Calculations on Cu on Si's site in HfSiO4 (I41/amd) with DD-RSH-CAM (remark: less sure for a partly filled d or f shell; a charge may not be stable; this method missed its lab check) yield a charge-state transition level (+/0) referenced to the VBM of 2.10 eV, a charge-state transition level (+/0) under the CBM of 6.79 eV, a charge-state transition level (0/-) referenced to the VBM of 2.23 eV and a charge-state transition level (0/-) under the CBM of 6.66 eV.
Calculations on Ag on Sb's site in stibnite Sb2S3 (Pnma) (on the 4c site with 6 S neighbours at a mean 2.84 Å) with G0W0@r²SCAN + r²SCAN+rVV10 relaxation energies (remark: less sure for a partly filled d or f shell; a charge may not be stable; not converged with the cell's size; not checked against measurements) yield a charge-state transition level (0/-) referenced to the VBM of 0.57 eV and a charge-state transition level (-/2-) referenced to the VBM of 0.47 eV.
With DFT (r2SCAN), we obtain for a tungsten dopant on a hafnium site neighboring a tin dopant on a hafnium site in monoclinic HfO2 (in its lowest form at each charge) (remark: its two charges lie on unlike sites or axes; not checked against measurements) a charge-state transition level (+/0) referenced to the VBM of 2.83 eV, a d(ET − EV)/dp, +1/0 level of 11 meV/GPa and a pressure coefficient of the depth of the (+1/0) charge transition level below the conduction band edge of -5 meV/GPa.
Calculations on F on O's site in Si2N2O (Cmc21) (net spin 1 μB at charge 0 and 0 μB at charge -1, in a metastable form at charge -1) with DFT (r2SCAN) (remark: one charge is never the lowest (negative U); this method missed its lab check) yield a charge-state transition level (0/-) referenced to the VBM of 4.00 eV and a charge-state transition level (0/-) under the CBM of 1.63 eV.
Calculations on a bismuth dopant on an aluminum site in ordered Ga0.25Al0.75P (P-43m, No. 215) (an ordered alloy) with G0W0@r²SCAN + r²SCAN relaxation energies (remark: spin-orbit coupling matters here, and is left out; not converged with the cell's size; not checked against measurements) yield a charge-state transition level (2+/+) referenced to the VBM of 0.81 eV and a charge-state transition level (+/0) referenced to the VBM of 1.39 eV.
Calculations on a titanium dopant on a hafnium site neighboring a gallium dopant on a hafnium site in ordered Hf0.5Zr0.5O2 (Pc, No. 7) (an ordered alloy, in its lowest form at each charge) with DD-r²SCAN (remark: the pair may not be bound; not checked against measurements) yield a charge-state transition level (2-/3-) referenced to the VBM of 5.55 eV, a d(ET − EV)/dp, -2/-3 level of 31 meV/GPa and a pressure coefficient of the depth of the (-2/-3) charge transition level below the conduction band edge of -18 meV/GPa.
With r²SCAN+rVV10 on r²SCAN geometries, we obtain for nickel interstitial in amorphous GeSe (mean over cells' lowest sites) (remark: not checked against measurements; a learned potential made the glass; charge or spin leaves the guest in some cells) a charge-state transition level (2+/+) referenced to the VBM of 0.15 eV and a charge-state transition level (+/0) referenced to the VBM of 0.34 eV.
Calculations on a gold dopant on a magnesium site in MgO (Fm-3m, No. 225) (net spin 0 μB at charge +3 and 1 μB at charge +2) with hybrid DFT (HSE06) yield a charge-state transition level (3+/2+) referenced to the VBM of 0.75 eV and a charge-state transition level (3+/2+) under the CBM of 5.79 eV.